Simulation summary

CsKSb2SSe3 (space group P1), -1.5% biaxial strain in the (001) plane
functional: DFT-PBEsol
strain energy Es: 0.944 meV per atom
mean biaxial stress (tension positive): -0.286 GPa

WAlO4 (space group No. 12), ε_biax = -0.5% in the (010) plane
functional: PET-OMat-S+D3(BJ) (machine-learned potential)
remark: doubtful
strain energy Es: 0.666 meV per atom
mean biaxial stress (tension positive): -1.983 GPa

KSrRhH6 (space group No. 216), ε_biax = +1% in the (110) plane
functional: DFT-PBEsol
strain energy Es: 0.523 meV per atom
mean biaxial stress (tension positive): 0.663 GPa

Rb2PdOSe (space group No. 44), [010]–[001] shear strain: +5.4%
functional: DFT-PBEsol
strain energy Es: 1.304 meV per atom
shear stress component: 0.330 GPa

Ga3P2As (space group No. 156), ε_biax = -1.5% in the (0001) plane
functional: DFT-r2SCAN
strain energy Es: 6.157 meV per atom
mean biaxial stress (tension positive): -3.084 GPa

bcc tungsten, +2.25% uniaxial deformation along [110]
functional: DFT-r2SCAN
remark: doubtful
strain energy Es: 8.532 meV per atom

MgZnO2 (space group P4/mmm), +3% uniaxial strain along [110], other dimensions held
functional: optB88-vdW
strain energy Es: 7.529 meV per atom
axial stress under uniaxial loading (tensile positive): 7.407 GPa

Pb2SSe (space group C2/m), -2% biaxial strain in the (001) plane
functional: DFT-r2SCAN
strain energy Es: 7.541 meV per atom
mean biaxial stress (tension positive): -2.197 GPa